Calculated properties

- Nb4Ga2C (space group Fd-3m): r2SCAN meta-GGA Bader volume averaged over Nb sites 15.0 Å^3, Bader volume averaged over Ga sites 16.9 Å^3, Bader volume averaged over C sites 12.3 Å^3
- PbN2I2 (space group C2/m, no. 12): r²SCAN+rVV10 energy above the hull (EAH) 16 meV/atom, cohesive energy E_c 3.56 eV per atom, ρ_calc 4.58 g/cc, heat of formation with spin-orbit effects included -0.390 eV per atom
- MnSn3Br8 (space group R-3m, no. 166): HSE06 hybrid DFT calculated smallest direct gap 3.05 eV, bandgap calculated with spin–orbit coupling (SOC) 2.96 eV
- Na2I3Br6 (space group C2/c, no. 15): r²SCAN+rVV10 Drude plasma energy ħΩ_p 1.61 eV, rms band velocity at the Fermi level 3.19 ×10⁵ m/s, resistivity–mean free path product (ρλ) 63.2 ×10⁻¹⁶ Ω m², plasma frequency along the direction where it is lowest 0.44 eV, maximum plasma frequency 2.69 eV, product of resistivity and electron mean free path along the most favourable axis 23.4 ×10⁻¹⁶ Ω m²
- C8H12N2S2Zn2 (space group Cmc2_1, no. 36): r²SCAN+rVV10 shifted to the HSE06 gap RI (long-wavelength limit) 1.94, high-frequency dielectric constant 3.76, optical constant n at 589 nm 1.99, birefringence Δn at long wavelengths 0.132, birefringence value (Δn) at λ = 589 nm 0.146, V_d 26
- Sr2Ga3 (space group Fdd2): r2SCAN meta-GGA Ga 4s PDOS per atom integrated over occupied states 1.3, E_F-referenced center of mass of the occupied Ga 4s partial DOS -5.80 eV, Ga 4p PDOS per atom integrated over occupied states 2.5, E_F-referenced center of mass of the occupied Ga 4p partial DOS -1.99 eV
- BaAu5 (space group R32, no. 155): r2SCAN meta-GGA Ba 5p PDOS per atom integrated over occupied states 6.0, E_F-referenced center of mass of the occupied Ba 5p partial DOS -13.13 eV, Au 5d PDOS per atom integrated over occupied states 9.8, E_F-referenced center of mass of the occupied Au 5d partial DOS -3.86 eV
- Yb2BeSi3 (space group Fmmm, no. 69): r2SCAN meta-GGA Bader volume averaged over Yb sites 15.9 Å^3, Bader volume averaged over Be sites 4.2 Å^3, Bader volume averaged over Si sites 23.9 Å^3
- Ca2Ir2O7 (space group Fd-3m): r2SCAN meta-GGA interband ε_2 at 0.5 eV 39, interband ε_2 at 0.75 eV 35, interband ε_2 at 1 eV 20, interband ε_2 at 1.25 eV 8.0, interband ε_2 at 1.5 eV 2.8, interband ε_2 at 2 eV 0.71
- Mn2CrTaO6 (space group R3, no. 146): HSE06 hybrid DFT calculated smallest direct gap 3.85 eV, bandgap calculated with spin–orbit coupling (SOC) 3.78 eV
- KNaAg2Se2 (space group P-3m1, no. 164): r²SCAN + SOC r2SCAN gap with SOC 0.50 eV
- BaCuZnGa2 (space group I-4m2, no. 119): r2SCAN meta-GGA absorption cross section per unit volume of a small sphere in water from 400 to 700 nm 20 μm²/μm³, absorption cross section per unit volume of a small sphere in water from 700 to 1350 nm 6.2 μm²/μm³
- Rb5NbO4F2 (space group Amm2, no. 38): r2SCAN meta-GGA mean atomic volume 22.7 Å³ per atom
- Sr2Mg2Sb3 (space group C2/m, no. 12): r²SCAN + SOC valence-band spin-splitting energy 0.00 meV, VB spin-splitting coefficient α 0.00 eV Å, spin splitting of the conduction band 0.00 meV, spin-splitting coefficient α_CB 0.00 eV Å
- CaNi (space group Pnma, no. 62): r2SCAN meta-GGA ħω_p (intraband, unscreened) 2.89 eV, minimum Drude plasma frequency over polarization directions 2.44 eV, energy of the lowest plasmon mode 7.38 eV, localized surface plasmon resonance quality factor −ε_1/ε_2 at 633 nm 0.05, absorptance averaged over the solar spectrum in the opaque limit 46 %, T_lum (film thickness 10 nm) 30 %
- BaAg2SiTeS3 (space group P1, no. 1): r²SCAN+rVV10 calculated minimum direct band gap with spin-orbit coupling 1.22 eV
- Ti2Rh3Sn (space group P-3m1, no. 164): r2SCAN meta-GGA mean atomic volume 15.6 Å³ per atom
- Sn2Te3 (space group R-3m, no. 166): r²SCAN+rVV10 bulk elastic modulus 34 GPa
- SrLa4Se5 (space group I4/mmm, no. 139): r²SCAN+rVV10 CIELAB lightness L* 52, a* -8, b* (CIELAB color) 22, metric chroma C*_ab 23
- AuSnSe2 (space group R-3m, no. 166): r²SCAN+rVV10 formation enthalpy -0.14 eV per atom
- RbAu2Pb2 (space group C2/m, no. 12): r2SCAN meta-GGA Bader volume averaged over Rb sites 29.0 Å^3, Bader volume averaged over Au sites 28.6 Å^3, Bader volume averaged over Pb sites 34.1 Å^3
- Y3Sc2In3 (space group Immm, no. 71): r2SCAN meta-GGA Y 4d PDOS at E_F (states/eV/Y atom) 1.20, Sc 3d PDOS at E_F (states/eV/Sc atom) 0.85, In 5s PDOS at E_F (states/eV/In atom) 0.009, In 5p PDOS at E_F (states/eV/In atom) 0.29
- cesium praseodymium sulfate (space group Pnna, no. 52): r2SCAN meta-GGA energy separation between the two highest valence bands 0.00 eV
- BaPd2Ga (space group P6_3/mmc, no. 194): r2SCAN meta-GGA Ba 5d PDOS at E_F (states/eV/Ba atom) 0.48, Pd 4d PDOS at E_F (states/eV/Pd atom) 0.20, Ga 4s PDOS at E_F (states/eV/Ga atom) 0.060, Ga 4p PDOS at E_F (states/eV/Ga atom) 0.59
- Zr6Co2Ru (space group Immm, no. 71): r2SCAN meta-GGA Zr 4d PDOS per atom integrated over occupied states 3.1, E_F-referenced center of mass of the occupied Zr 4d partial DOS -1.94 eV, Co 3d PDOS per atom integrated over occupied states 7.9, E_F-referenced center of mass of the occupied Co 3d partial DOS -2.00 eV, Ru 4d PDOS per atom integrated over occupied states 7.4, E_F-referenced center of mass of the occupied Ru 4d partial DOS -2.39 eV
- La2Au2Zn (space group C2/m, no. 12): r2SCAN meta-GGA bandwidth of hyperbolic dispersion 0.00 eV, absorptive part ε_2 of the interband dielectric function averaged from 800 to 2500 nm 50
- Cu2HgSiTeS3 (space group Cm, no. 8): HSE06 hybrid DFT calculated smallest direct gap 1.25 eV, bandgap calculated with spin–orbit coupling (SOC) 1.21 eV, calculated minimum direct band gap with spin-orbit coupling 1.21 eV
- C20H19F (space group P-1, no. 2): r²SCAN+rVV10 formation enthalpy -0.09 eV per atom
- BaCaMgBi2 (space group Cmc2_1, no. 36): r²SCAN+rVV10 modulus of rigidity 23.0 GPa, Young's modulus (Y) 56.3 GPa, Poisson's coefficient ν 0.23, ρ_calc 5.95 g/cc, bulk modulus (K) 33.4 GPa, A_U 0.50
- V7Se12 (space group C2/m, no. 12): r²SCAN+rVV10 minimum vanadium–selenium bond distance d_min 2.48 Å
- Sc2AgGa2 (space group C2/m, no. 12): r2SCAN meta-GGA nearest-neighbour Ga–Ga distance 2.46 Å, minimum silver–gallium bond distance d_min 2.53 Å, minimum scandium–gallium bond distance d_min 2.86 Å
- rhombohedral acetamide (C2H5NO): r²SCAN+rVV10 energy separation between the two highest valence bands 0.00 eV